DFT results

Task: estimate the HISS result for interstitial H near the interface of SiO2 on Si0.75Ge0.25(001) strained to Si (z = 0.9 Å into a-SiO2 (z = 0 at interface 2), nearest bonded atoms 1 O at q = +1 and 1 Si at q = -1) (remark: one site in one model; its rebonding leaves an atom further out short of a bond; a lower state of another sort isn't counted; the same calculation in HSE06 missed its lab check).
Answer: 0/-1 trap level above the Si0.75Ge0.25 valence band edge 0.91 eV